Calculated properties

Ti3NiIr2ZnAl2 in #38 | r²SCAN | interband contribution to ε2 at 3 eV: 18 | interband contribution to ε2 at 5 eV: 10
V6WGe in #200 | r²SCAN | interband contribution to ε2 at 3 eV: 21 | interband contribution to ε2 at 5 eV: 12
Zr6NiSi2 in #189 | r²SCAN | interband contribution to ε2 at 3 eV: 13 | interband contribution to ε2 at 5 eV: 11
La8ZnAl2 in Immm | r²SCAN | interband contribution to ε2 at 3 eV: 9.3 | interband contribution to ε2 at 5 eV: 4.8